We ran r2SCAN meta-GGA on PdNi2Ge4 [R-3m, rhombohedral] and found that its electronic density of states near the Fermi level (within about 0.4 eV) is 0.331 states/eV per atom.
When Mn2Zn5Ga [Pbam] is calculated with HISS, the electronic density of states near the Fermi level (within about 0.4 eV) is 0.286 states/eV per atom, the spin polarization P close to the Fermi level is -33.93 % and the largest local magnetic moment (spin contribution) is 3.956 Bohr magnetons.
We ran HSE06 hybrid DFT on lead incorporated on the magnesium sublattice in BaCaMg [C2/m, monoclinic] (1 out of 12) (remark: doubtful: the average over energy may be far from the value at the Fermi level itself, and can even change the other way) and found that its electronic density of states near the Fermi level (within about 0.4 eV) is 0.958 states/eV per atom.
When gold incorporated on the rhodium sublattice in Ti2Rh [I4/mmm, tetragonal] (1 out of 9) is calculated with HSE06 hybrid DFT, the electronic density of states near the Fermi level (within about 0.4 eV) is 0.393 states/eV per atom.
We ran r2SCAN meta-GGA on cobalt incorporated on the iridium sublattice in Ir2NiGa [Fm-3m, cubic] (1 out of 16) and found that its electronic density of states near the Fermi level (within about 0.4 eV) is 0.588 states/eV per atom, its spin polarization P close to the Fermi level is -48.31 %, its total spin moment m_s of the cell is 16.02 Bohr magnetons and its largest local magnetic moment (spin contribution) is 1.816 Bohr magnetons.
When Hf3TiNbN5 [R3m] is calculated with r²SCAN+D3(BJ) (remark: doubtful), the electronic density of states near the Fermi level (within about 0.4 eV) is 0.362 states/eV per atom.
We ran DFT (PBEsol) on P substituting for N in Ta4Al2CN [P-3m1] (1 in 4) and found that its electronic density of states near the Fermi level (within about 0.4 eV) is 0.336 states/eV per atom.
We ran r2SCAN meta-GGA on magnesium incorporated on the titanium sublattice in HfGa2-type TiAl2 (dopant: Mg, 5%) and found that its electronic density of states near the Fermi level (within about 0.4 eV) is 0.415 states/eV per atom.
We ran DFT (PBEsol) on Pt8In [I4/mmm, tetragonal] and found that its electronic density of states near the Fermi level (within about 0.4 eV) is 0.976 states/eV per atom, its arithmetic mean of the Voigt and Reuss shear moduli is 73.76 GPa, its Hill Young's modulus E_H is 202.2 GPa, its c11 is 378.4 GPa, its c12 is 179.2 GPa and its c13 is 224.3 GPa.
We ran SCAN on gold incorporated on the platinum sublattice (site 1 of 2) in Ti6Pt7Al16 [Fm-3m, cubic] (1 out of 7) and found that its electronic density of states near the Fermi level (within about 0.4 eV) is 0.303 states/eV per atom.
We ran rSCAN on CaAuBi [R-3m, rhombohedral] and found that its electronic density of states near the Fermi level (within about 0.4 eV) is 0.168 states/eV per atom.
We ran r2SCAN meta-GGA on mercury incorporated on the gallium sublattice in Ca3Ag3Ga [P-1, triclinic] (1 out of 4) and found that its electronic density of states near the Fermi level (within about 0.4 eV) is 0.543 states/eV per atom.
When Zr4C2SiSn [P-6m2, hexagonal] is calculated with r²SCAN+rVV10, the electronic density of states near the Fermi level (within about 0.4 eV) is 0.354 states/eV per atom.
We ran HISS on a neutral Ru vacancy in Ru2BiO6 [P-31m] (27-atom cell) and found that its electronic density of states near the Fermi level (within about 0.4 eV) is 0.262 states/eV per atom.
We ran r2SCAN meta-GGA on HfZrNb4Mo2B8 [P2/m, monoclinic] and found that its electronic density of states near the Fermi level (within about 0.4 eV) is 0.242 states/eV per atom and its ZrNb2MoB4–HfNb2MoB4 mixing energy (R-3m endmembers as reference) is 0.341 meV atom⁻¹.
When Hf2Zr3NbN6 [P4mm, tetragonal] is calculated with r2SCAN meta-GGA, the electronic density of states near the Fermi level (within about 0.4 eV) is 0.330 states/eV per atom.
We ran DFT (PBEsol) on tungsten incorporated on the scandium sublattice in ScSi2 [C2/c, monoclinic] (1 out of 16) and found that its electronic density of states near the Fermi level (within about 0.4 eV) is 0.358 states/eV per atom.
We ran PBEsol+SOC on Ti3CoZn2 [P4/mmm, tetragonal] and found that its electronic density of states near the Fermi level (within about 0.4 eV) is 0.975 states/eV per atom.
When carbon incorporated on the oxygen sublattice in Zr6NO [R32, rhombohedral] (1 out of 4) is calculated with r2SCAN meta-GGA, the electronic density of states near the Fermi level (within about 0.4 eV) is 0.682 states/eV per atom.
When copper incorporated on the rhodium sublattice in ZrRhAs [Pnma, orthorhombic] (dopant: Cu, 12.5%) is calculated with HISS, the electronic density of states near the Fermi level (within about 0.4 eV) is 0.273 states/eV per atom.
We ran r2SCAN meta-GGA on PtAg5 [Pm, monoclinic] and found that its electronic density of states near the Fermi level (within about 0.4 eV) is 0.291 states/eV per atom.
We ran rVV10 on a neutral vacant tellurium site in In2TeSe [R-3m, rhombohedral] (calculated in a cell of 28 atoms) and found that its electronic density of states near the Fermi level (within about 0.4 eV) is 0.369 states/eV per atom.
When Sr3LiIn2 [P2/m] is calculated with r2SCAN meta-GGA, the electronic density of states near the Fermi level (within about 0.4 eV) is 0.689 states/eV per atom, the arithmetic mean of the Voigt and Reuss shear moduli is 15.27 GPa, the Hill Young's modulus E_H is 37.80 GPa, the Hill-averaged Poisson ratio is 0.238, the polycrystalline longitudinal elastic wave velocity v_l is 3.324 km s⁻¹ and the transverse sound velocity v_t of the polycrystalline aggregate is 1.950 km s⁻¹.
When silver incorporated on the palladium sublattice (site 3 of 7) in Fe3Pd13 [Amm2, orthorhombic] (1 out of 26) is calculated with HSE06 hybrid DFT, the electronic density of states near the Fermi level (within about 0.4 eV) is 0.421 states/eV per atom, the spin polarization P close to the Fermi level is -48.96 % and the largest local magnetic moment (spin contribution) is 3.830 Bohr magnetons.